First-principles data

| crystal | space group | case | functional | result |
|---|---|---|---|---|
| AgPbSeF | P4/nmm, tetragonal | +2% (001) biaxial strain | LDA (VWN) | calculated minimum vertical band gap 1.353 eV |
| Hf2NbS5Te | Cm, monoclinic | -1.5% uniaxial strain parallel to [100] | HSE06+D3(BJ) | DOS within ~0.2 eV of EF 0.269 states/eV per atom |
| Ba4Rh2AgAuN2 | P4/mmm, tetragonal | ordered, space group P4/mmm, 100% unlike pairs | PET-OMat-S (machine-learned potential) | energy difference ΔE with respect to the I4/mmm ordered configuration -0.158 meV/atom |
| Mn2TaNbO8 | P2, monoclinic | - | GGA-PBEsol | largest on-site spin moment 3.563 μ_B |